Computed values

[r2SCAN meta-GGA] palladium sulfide (PdS) [#131], (101)-oriented surface, 6.0 Å thick: calculated band gap Eg = 0.00 eV [experiment: PdS (P42/m): band gap 1.6 eV (approximate, n-type)]
[GGA-PBEsol] Y3Ge2 [#127], (101)-oriented surface, 5.5 Å thick: calculated band gap Eg = 0.00 eV
[HISS] Zn4SSe3 [P3m1], (11-20) surface, 5.9 Å film: calculated band gap Eg = 3.81 eV
[r2SCAN meta-GGA] ZrVNb6 [#38]: calculated band gap Eg = 0.00 eV
[HSE12] HgZn2S3 [Cmc21], (010) surface, 10.2 Å film: calculated band gap Eg = 2.36 eV
[HSE12s] HfPdSi [#11], (010)-oriented surface, 5.8 Å thick: calculated band gap Eg = 0.00 eV
[HSE06 hybrid DFT] ordered Hf0.5Zr1.5Pd [#99]: calculated band gap Eg = 0.00 eV
[r2SCAN meta-GGA] CrRh8 [I4/mmm], (100) surface, 8.0 Å film: calculated band gap Eg = 0.00 eV
[rev-vdW-DF2] Sr2MgZn [P4/mmm], (110) surface, 13.7 Å film: calculated band gap Eg = 0.00 eV
[HSE12s] Ca4Ir2Rh2AlGa [#5]: calculated band gap Eg = 0.00 eV
[vdW-DF-C09] Ir2ZnGa [P4/mmm], (110) surface, 10.6 Å film: calculated band gap Eg = 0.00 eV
[r2SCAN meta-GGA] Zr4CSb2As [#164], (11-20)-oriented surface, 5.4 Å thick: calculated band gap Eg = 0.00 eV